Ni(CH$_{2}$CHCH$_{2}$)(CH$_{2}$CCH$_{2}$)* on Si-terminated NiSi$_{2}$(111) by RPBE//rev-vdW-DF2 (remark: the same calculation in rev-vdW-DF2 missed its lab check) => formation energy (against Ni(s), CH4(g) and H2(g)) 6.73 eV
Ir(111) with adsorbed AlH$_{2}$(N(CH$_{3}$)$_{3}$) by RPBE//rev-vdW-DF2 (remark: the same calculation in rev-vdW-DF2 missed its lab check) => formation energy (against Al(s), CH4(g), NH3(g) and H2(g)) 0.32 eV
adsorbed CH$_{2}$OH on Rh(111) with preadsorbed CO at 6.0 per nm², periodic surface cell of 1.01 square nanometres by rev-vdW-DF2 (remark: this method missed its lab check on clean surfaces) => formation energy (against CH4(g), H2O(g) and H2(g)) 0.63 eV, change in adsorption energy from the clean surface (positive if weaker) -0.28 eV
Cl_O in low-density a-InGaZnO$_{4}$ (4.75 g/cm³), O site with d(O–Ga) = 1.82 Å and d(O–In) = 2.06, 2.11 Å in the defect-free cell, ε$_{F}$ at CBM, μ = ½E(Cl$_{2}$) and ½E(O$_{2}$) by HISS (remark: a learned potential made the glass; not checked against measurements; one site in one model; a lower form of another sort isn't counted) => formation energy (charge +1) 2.56 eV
Mo(C$_{2}$H$_{5}$) on the (110) surface of molybdenum by optB88-vdW//rev-vdW-DF2 (remark: the same calculation in rev-vdW-DF2 missed its lab check) => formation energy (against Mo(s), CH4(g) and H2(g)) 1.83 eV
COH adsorbed on N/Ti-terminated TiN(100) by r2SCAN+rVV10//rev-vdW-DF2 (remark: the same calculation in rev-vdW-DF2 missed its lab check) => formation energy (against CH4(g), H2O(g) and H2(g)) 3.09 eV
P2 adsorbed on Al-terminated RuAl(100) by r2SCAN+rVV10//rev-vdW-DF2 (remark: the same calculation in rev-vdW-DF2 missed its lab check) => formation energy (against PH3(g) and H2(g)) -1.31 eV
CCCHCHCCCHCH ring adsorbed on Al/Ir-terminated IrAl(110) by RPBE//rev-vdW-DF2 (remark: the same calculation in rev-vdW-DF2 missed its lab check) => formation energy (against CH4(g) and H2(g)) 12.58 eV
Rh(CH3C(O)CC(CH3)O)(acac)2 adsorbed on Al/Rh-terminated RhAl(110), acac: acetylacetonate by RPBE//rev-vdW-DF2 (remark: the same calculation in rev-vdW-DF2 missed its lab check; the surface itself rearranges; close to its periodic image, so may depend on the cell's size) => formation energy (against Rh(s), CH4(g), H2O(g) and H2(g)) 20.71 eV
CH$_{3}$CH$_{2}$C/TiSi(210) (Si termination, lattice parameters b < c < a) by rev-vdW-DF2 (remark: this method missed its lab check) => formation energy (against CH4(g) and H2(g)) 2.19 eV
CHCHCC adsorbed on Si-terminated PtSi(011) (axes b < a < c) by rev-vdW-DF2 (remark: this method missed its lab check) => formation energy (against CH4(g) and H2(g)) 5.73 eV
substitutional N on the O site in amorphous Ga-Zn-O (Ga:Zn = 1:1), at an O site with original bond lengths of 1.83 and 1.84 Å (Ga–O) and 1.98 Å (Zn–O), E$_{F}$ at the CBM, relative to ½N$_{2}$ and ½O$_{2}$ by r²SCAN (remark: a learned potential made the glass; not checked against measurements, and a related check on crystals missed; one site in one model; the holes would rather be in the valence band) => formation energy (charge +1) 6.81 eV